First-principles data

Within HSE06 hybrid DFT, the Na_Mg-N_O complex in B1 magnesium monoxide (charge +1, spin 1/2, about Cs symmetry, nucleus: Na with 5 O at 2.20 to 2.23 Å and 1 N at 2.70 Å, part of the defect, 2.7 Å from the atom with the most spin) (remark: this charge is never the stable one) is found to have a ²³Na quadrupolar coupling constant CQ of 5.71 MHz, an EFG asymmetry parameter η of 0.22 and a N↑ − N↓ in the atom's Voronoi cell of -0.001 electrons.